Computed values

Ru(dmbd)(CO)3 adsorbed on Ru(10-15) precovered with 1.2 dmbd per nm² (1.69 nm² cell, dmbd: 2,3-dimethylbutadiene) was studied in rev-vdW-DF2 (remark: this method missed its lab check on clean surfaces; an adsorbed state may be short-lived; it may split as it lands), where its adsorption energy relative to that on the clean surface (positive = destabilized) equals 0.62 eV.